Computed values

Within DFT (r2SCAN), Mg2AlGeP [P2_1/m, no. 11] is found to have an average distance from the Mg site to its first coordination shell of 2.890 Å.
Mg5AsP7 [Cm, no. 8] was studied in DFT (r2SCAN), where its average distance from the Mg site to its first coordination shell equals 2.807 Å.